DFT results

DFT-HSE06 predicts that β-HfB2O5 (temperature: 300) has a component of the lattice thermal conductivity tensor along c at 300 K (DFT-HSE06, BTE) of 13.57 W m⁻¹ K⁻¹.